Computed values

formula, space group, functional, result
AgGa₅Rh₄, P4/mmm, r2SCAN meta-GGA, Fermi-level DOS projected onto Rh 4d orbitals (per eV per Rh atom) 0.45; Fermi-level DOS projected onto Ag 4d orbitals (per eV per Ag atom) 0.051; Fermi-level DOS projected onto Ga 4s orbitals (per eV per Ga atom) 0.085; Fermi-level DOS projected onto Ga 4p orbitals (per eV per Ga atom) 0.17
MnNa₆O₄, P6₃mc, r²SCAN+U, bulk modulus divided by modulus of rigidity 2.23; longitudinal wave velocity 5.68 km s⁻¹; sound velocity vT (shear mode) 3.01 km s⁻¹; mean sound speed 3.36 km s⁻¹; θD 421 K; theoretical minimum κL 1.1 W/m·K
NiSr₂Zn₆, P3̄m1, r2SCAN meta-GGA, "ε″ (interband, 3 eV) 8.1; ε″ (interband, 5 eV) 3.7"
La₆Mg₄Pd₁₃, Im3̄m, r2SCAN meta-GGA, atomic volume 20.7 Å³ per atom